Within PBEsol on HSE06 geometries, Si-site vanadium in sinoite (Si2N2O) (charge 0, spin 1/2, about C1 symmetry, nucleus: V with 1 O at 1.75 Å and 3 N at 1.84 to 1.85 Å, part of the defect and with the most spin) (remark: transition-metal guests' couplings missed their lab check; the orbital term is left out, and may be large) is found to have an axial ⁵¹V hyperfine coupling b (A∥ = a + 2b) of -85.5 MHz.